DFT results

r2SCAN+rVV10 gives the (101) surface of Y2SiSe (I41/amd) an electron work function of 3.46 eV.